First-principles data

We ran DFT-HSE06 on a (100) film of RuIr2Co (about 8 Å thick ({110} on the underlying tetragonal axes), with Pt for the outermost Ru) and found that its electronic density of states near the Fermi level (within about 0.2 eV) is 0.600 states/eV per atom, its DOS spin polarization near EF is -17.05 % and its maximum spin magnetic moment on a single atom is 2.378 μB.